According to HISS, Sr2Ca2Mg2As3P in Cm has an orientationally averaged effective hole mass (harmonic average) of 0.376 mₑ and an energy of mixing ΔE_mix (reference states: SrCaMgP2 and SrCaMgAs2, both in space group Cmc21) of 2.776 meV per atom.

According to HSE06, Cs3AgAuCl2Br3 in I4mm has an orientationally averaged effective hole mass (harmonic average) of 1.882 mₑ.

At the WC level, KLaSeTe in R3m shows an orientationally averaged effective hole mass (harmonic average) of 0.569 mₑ.

According to PBEsol, CsMg2Cd2P3 in R-3m has an orientationally averaged effective hole mass (harmonic average) of 0.155 mₑ, a Voigt–Reuss–Hill shear modulus of 27.98 GPa, an E_Hill of 69.29 GPa, a c11 of 96.64 GPa and a c12 of 36.16 GPa.

At the r2SCAN level, Ca2ScTaO6 in P4/mmm (remark: doubtful) shows an orientationally averaged effective hole mass (harmonic average) of 0.770 mₑ.

According to HSE06, InAlGa2AsSb3 in Pm (remark: doubtful: the gap is so narrow that the bands may be inverted) has an orientationally averaged effective hole mass (harmonic average) of 0.085 mₑ.

According to MVS, RbZnAuS2 in Cmme (remark: doubtful) has an orientationally averaged effective hole mass (harmonic average) of 0.502 mₑ.

According to r2SCAN, BaBO3 in P1 (remark: doubtful) has an orientationally averaged effective hole mass (harmonic average) of 3.739 mₑ.

According to r2SCAN, Ag2SiS3 in Cmc21 has an orientationally averaged effective hole mass (harmonic average) of 0.984 mₑ.

At the r2SCAN level, CsSiH3 in P21/m shows an orientationally averaged effective hole mass (harmonic average) of 1.093 mₑ, a Voigt–Reuss–Hill shear modulus of 5.54 GPa, an E_Hill of 14.15 GPa, a Hill-averaged Poisson ratio of 0.278 and a polycrystalline longitudinal sound velocity of 2.649 km s⁻¹.

At the r2SCAN level, Ag2Sc2SSe3 in C2 (remark: doubtful) shows an orientationally averaged effective hole mass (harmonic average) of 1.392 mₑ.

According to r2SCAN, Rb2PbZnF6 in Fm-3m has an orientationally averaged effective hole mass (harmonic average) of 0.861 mₑ.

At the rSCAN level, CsRbK2OI2 in I4mm (remark: doubtful) shows an orientationally averaged effective hole mass (harmonic average) of 2.038 mₑ.

According to LDA, BeCaSnSiP4 in I-4 (remark: doubtful) has an orientationally averaged effective hole mass (harmonic average) of 0.515 mₑ.

At the mBEEF level, Li2SrTe2 in P-3m1 shows an orientationally averaged effective hole mass (harmonic average) of 0.519 mₑ.

At the WC level, MgZnTl2F6 in Fm-3m shows an orientationally averaged effective hole mass (harmonic average) of 1.688 mₑ.

At the PBEsol+D3(BJ) level, Mg2SnGe2O8 in C2/m shows an orientationally averaged effective hole mass (harmonic average) of 2.812 mₑ.

According to r2SCAN, NaYSSe in R3m has an orientationally averaged effective hole mass (harmonic average) of 0.574 mₑ.

According to HISS, La2YScO6 in R3 has an orientationally averaged effective hole mass (harmonic average) of 1.437 mₑ, a Voigt–Reuss–Hill shear modulus of 54.73 GPa, an E_Hill of 145.2 GPa, a max. Γ phonon freq. (computed cell) of 600.2 cm^-1, a Hill-averaged Poisson ratio of 0.327 and a polycrystalline longitudinal sound velocity of 6.159 km s⁻¹.

At the optB88-vdW level, Ba2CdO3 in P-3m1 shows an orientationally averaged effective hole mass (harmonic average) of 0.989 mₑ.

According to r2SCAN+D3(BJ)-ATM, ordered Cs1.5Li1.5As in R-3m has an orientationally averaged effective hole mass (harmonic average) of 1.927 mₑ.

At the rSCAN level, BiSbOS2 in P4/nmm shows an orientationally averaged effective hole mass (harmonic average) of 0.051 mₑ.

At the LDA level, Ba2OPo in P4/nmm shows an orientationally averaged effective hole mass (harmonic average) of 0.536 mₑ, a Voigt–Reuss–Hill shear modulus of 18.13 GPa, an E_Hill of 48.02 GPa, a c11 of 72.85 GPa and a c12 of 54.25 GPa.

At the mBJ level, CsNaS in P42/mmc shows an orientationally averaged effective hole mass (harmonic average) of 2.342 mₑ.